Simulation summary

Calculations on a Si vacancy near the interface of HfO2/SiO2 on Si0.75Ge0.25(001) strained in-plane to Si (4.5 Å into the Si0.75Ge0.25 from interface 4, the lower (001) face of Si0.75Ge0.25 against SiO2, at a site bonded to 1 Ge + 3 Si) with HSE06 (remark: one site in one model; one charge is only metastable; includes a wider rearrangement of the stack; not converged with the cell's size; this method missed its lab check) yield an E(+2/+1) − E_V, with E_V of Si0.75Ge0.25 of -0.36 eV, a thermodynamic transition level (+2/+1), energy below the conduction band edge of Si0.75Ge0.25 of 1.27 eV, a +2/+1 trap level above the valence band edge of amorphous HfO2 of 3.13 eV, a thermodynamic transition level (+2/+1), energy below the conduction band minimum of amorphous HfO2 of 2.42 eV, a +2/+1 trap level above the valence band edge of amorphous SiO2 of 3.70 eV and a thermodynamic transition level (+2/+1), energy below the conduction band minimum of amorphous SiO2 of 3.77 eV.

With harmonic transition-state theory on RPBE//rev-vdW-DF2, we obtain for the reaction TiCpCl3* → TiCpCl2* + Cl* on Al-terminated Al3Ti(110) precovered with 5.0 C2H5 per nm² (1.4 nm² cell) (remark: the program warned about an electronic state; the layer rearranges into a higher form than its reference, and a lower one may exist; may be too fast, as any rise to the separated fragments isn't counted; the reactant is unbound in this method, so this means little) a log10 of the forward rate coefficient in s⁻¹ at 200 °C of -0.8, a log10 of the forward rate coefficient in s⁻¹ at 300 °C of 1.6 and a log10 of the forward rate coefficient in s⁻¹ at 400 °C of 3.3.

Calculations on the reaction Ti(HN(CH3)2)(N(CH3)2)(NH2)(Cp)* → Ti(N(CH3)2)(NH2)(Cp)* + HN(CH3)2* on N/Ti-terminated TiN(100) with harmonic transition-state theory on r²SCAN+rVV10//rev-vdW-DF2 (remark: the same calculation in rev-vdW-DF2 missed its lab check on barriers) yield a log10 of the forward rate coefficient in s⁻¹ at 200 °C of 9.8, a log10 of the forward rate coefficient in s⁻¹ at 300 °C of 10.3, a log10 of the forward rate coefficient in s⁻¹ at 400 °C of 10.7 and a log10 of the backward rate constant in site⁻¹ s⁻¹ at 300 °C and unit coverages of -2.8.

Calculations on the reaction H(g) + NH2* → NH* + H2(g) (abstraction by a radical) at a surface C atom on otherwise H-covered diamond(001)-2×1 (a neighbouring C bears H, 1.01 nm² cell) with transition-state theory on RPBE//r²SCAN+rVV10 (remark: r2SCAN+rVV10 missed its lab check on barriers) yield a log10 r (r in s⁻¹ per free site), from the gas phase at 1 Torr and 700 °C of 4.7, a log10 r (r in s⁻¹ per free site), from the gas phase at 1 Torr and 900 °C of 4.8 and a log10 r (r in s⁻¹ per free site), from the gas phase at 1 Torr and 1100 °C of 4.9.

Calculations on an O atom (in C13H17O4Zr; bonded to 2 O) of the adsorbed product of the step O-Zr(MeCp)2(OMe)* + O3 → O-Zr(MeCp)(OMe)(MeCpO3)* (earlier: Zr(MeCp)2Me(OMe) binds at O-H and loses Me as CH4) on α-cristobalite SiO2(101) with 4.9 single silanols per nm² (coverage 0.61 per nm²) with HSE06 ΔSCF on r²SCAN+rVV10 geometries (remark: not checked against measurements; the product may have lower forms; less sure, as electrons probably drifted into a level that the hole pulls down) yield a core-level O 1s binding-energy shift relative to O bonded to 2 O in gaseous O3 of -6.86 eV.

Calculations on an ordered monolayer of the thiol C7H8S (R-SH → RS* + H*, R = benzyl, H* on a surface anion) on bare rutile TiO2(110) (3.49 molecules per nm², 2 per cell) with r²SCAN+rVV10 on rev-vdW-DF2 geometries (remark: not checked against measurements; sensitive to the slab's thickness; protons moved, so the layer isn't quite the equation's product) yield an average reaction energy per adsorbate (uncoated surface and gas as reference, negative = favourable) of -1.40 eV.

With HSE06, we obtain for the (Va_Si + Ga_Si) complex in zincblende SiGe (No. 216) (an ordered alloy, charge 0, spin 1/2, about C1 symmetry, nucleus: Ge with 3 Si at 2.40 to 2.41 Å, with the most spin) (remark: the isotropic part lacks core polarization) a ⁷³Ge hyperfine principal value A_1 (ordered by increasing magnitude) of -120 MHz, a ⁷³Ge principal hyperfine coupling constant of intermediate magnitude of -121 MHz and a germanium-73 hyperfine interaction along the principal axis of strongest coupling of -180 MHz.

With ωB97M-V/SMD//B3LYP-D4, we obtain for the aqueous oxidation of the Si-Si bond of SiH2(NH2)-SiH3 (a cluster model of silicon-rich nitride) by H2O2 (3 further explicit waters, etchant at 1 mol/L, multistep oxidation) (remark: this method missed its lab check; probably too high, as this functional overestimates saddles with a long O-O bond) a Gibbs energy of the third transition state relative to the separated reactants (2 Si-O bonds form, Si-Si breaks and O-O breaks, 25 °C) of 49.3 kJ/mol.

With PBEsol, we obtain for polar orthorhombic (Pca2_1) ZrO2, La on 3.12% of cation sites, Sc on 3.12% of cation sites, compensating O vacancies on 1.56% of O sites (stress-free, one quasi-random Zr30LaScO63 cell) (remark: not checked against measurements) a Hill average of the bulk modulus, K_H of 197 GPa and a Hill-averaged shear modulus of 96 GPa.

Calculations on the (Si_Zr + Al_Zr) complex in monoclinic zirconium dioxide (No. 14) (charge 0, spin 1/2, about C1 symmetry, nucleus: Si with 4 O at 1.64 to 1.66 Å, part of the defect, 2.89 Å from the atom with the most spin) with PBEsol on HSE06 geometries (remark: a lower, rearranged state exists; the isotropic part lacks core polarization) yield a Si-29 contact hyperfine constant of 16.7 MHz and an anisotropic part b of the silicon-29 hyperfine interaction (where A∥ = a + 2b) of -0.61 MHz.

Calculations on the dissociation of adsorbed RuOF4 into adsorbed RuF4 and O on Si-precovered Ru(0001) (11.8 Si atoms per nm²) (1.02 nm² cell) with rev-vdW-DF2 (remark: this method missed its lab check on clean surfaces' barriers; the surface itself rearranges; an adsorbed state may be short-lived; it may split as it lands; the layer has a lower arrangement that the search missed; no saddle was found on the path; further bonds break past the saddle) yield a ΔE_max of the proposed path vs. adsorbed reactant of 0.00 eV.

Calculations on BaF2 (Fm-3m) (fluorite-type structure, in tension along [110], other stresses relaxed) with r2SCAN yield an ε_trans (⊥ load, ⊥ [001]) at ε_axial = +15% of -3.7 %.

Calculations on an In atom (bonded to 6 O at 2.07 to 2.42 Å) in amorphous In-Zn-O with In:Zn = 1:5 (defect-free, quenched sample 5) with HSE06 on r²SCAN geometries (remark: such values missed their lab check, which had only other elements; a learned potential made the glass) yield a C_Q(¹¹⁵In) of -311 MHz.

With PBEsol at r²SCAN's lattice, we obtain for As on Ge's site next to Si on Ge's site in rutile GeO2 (P42/mnm) (charge -1, C2v symmetry) a mean Si–O distance (defect Si to 4 O neighbours) of 1.764 angstrom.

Calculations on an O vacancy with added F near the interface of amorphous HfO2 on amorphous SiO2 (2.7 Å into the amorphous HfO2 from interface 1) with HISS (remark: one site in one model; not checked against measurements) yield a binding energy E_b referenced to an isolated F atom, positive for a bound state, with the defect charge unchanged at +1 of 6.81 eV and a binding energy E_b referenced to an isolated F atom, positive for a bound state, with the defect charge unchanged at 0 of 6.35 eV.

Calculations on an O vacancy near the SiO2/Al0.25Ga0.75N interface, polar faces of Al0.25Ga0.75N (3.0 Å into the amorphous SiO2 from interface 1, the metal face, (0001), of Al0.25Ga0.75N against SiO2, total charge 0, reaction: Si-Si + H2O → Si-OH + H-Si) with r2SCAN (remark: one path at one site in one model; may include a change elsewhere in the stack; not checked against measurements) yield a formation energy of the initial state from the neutral site and gas-phase H2O of -1.46 eV, an apparent reaction barrier measured from the isolated neutral site and gaseous H2O of 1.94 eV and an E_FS − E(site⁰) − E(H2O, gas) of -0.87 eV.